Compound; Symmetry; Case; Theory; Remark; Result
reaction of adsorbed SiCH3 with adsorbed H to give adsorbed CH4 and adsorbed Si on the Si-terminated (111) surface of CoSi2; -; -; harmonic transition-state theory on r2SCAN+rVV10//rev-vdW-DF2; the same calculation in rev-vdW-DF2 missed its lab check on barriers; "lg(k_f/s⁻¹) at 200 °C, site-normalised, unit coverages -13.6; lg(k_f/s⁻¹) at 300 °C, site-normalised, unit coverages -8.9; lg(k_f/s⁻¹) at 400 °C, site-normalised, unit coverages -5.6; base-10 logarithm of the per-site reverse rate constant in s⁻¹ at 300 °C and unit coverages -3.7"
free-electron attachment to gas-phase Ni(OAc) producing the atomic nickel anion and neutral OAc; -; -; PBE0-D3(BJ)//ωB97X-D3(BJ); not checked against measurements; thermodynamic threshold (T = 0 K) 2.73 eV
α-quartz SiO2; P3221; Nb on Si's site, with the pure elements as reservoirs; rev-vdW-DF2 with HSE06 band edges; "not converged with the cell's size; not checked against measurements"; "energy of defect formation with the Fermi level at the gap centre 1.56 eV; defect charge state q (E_F at midgap) 1 e"
amorphous In-Ga-Zn oxide (In:Ga:Zn = 5:1:3); -; "O atom (bonded to 2 In, 1 Ga and 1 Zn; 3.62 Å from the defect) at interstitial H (charge -1; as a hydroxyl; nearest metals Ga at 2.4 Å, Ga at 2.5 Å, In at 2.6 Å, Zn at 3.0 Å and In at 3.1 Å)"; LAK on r2SCAN geometries; "such values missed their lab check; a learned potential made the glass; it may ionize in a larger cell; metals trap two of the electrons, and in HSE06 such forms are almost never as stable as charge +1; includes a lasting rearrangement of the glass"; C_Q(¹⁷O) 2.33 MHz